beta-Si3N4 [P63/m], Cr on Si's site, neutral, 2 unpaired electrons | HSE06 (partly with r2SCAN force constants) + T-matrix (remark: not checked against measurements; leaves out scattering by the defect's spin or reorientation; this method makes the pure crystal's conductivity far too high) | lowest resonant phonon-scattering frequency (sharp or broad, from the scattering phase shifts): 7.1 THz
zincblende indium(III) arsenide, interstitial Si, charge state +2 | PBEsol (partly with r2SCAN force constants) + T-matrix (remark: not checked against measurements; the defect's scattering is probably a little low; a charged defect's resonance can depend on the cell's size; the host's gap nearly or wholly closes in this functional) | lowest resonant phonon-scattering frequency (sharp or broad, from the scattering phase shifts): 2.2 THz
wurtzite aluminium nitride, As atom occupying an Al lattice site, charge state -1, 1 unpaired electron | PBEsol (partly with r2SCAN force constants) + T-matrix (remark: not checked against measurements; the defect's scattering is probably a little low; a charged defect's resonance can depend on the cell's size; leaves out scattering by the defect's spin or reorientation; from a small supercell, whose images affect the defect strongly) | lowest resonant phonon-scattering frequency (sharp or broad, from the scattering phase shifts): 2.9 THz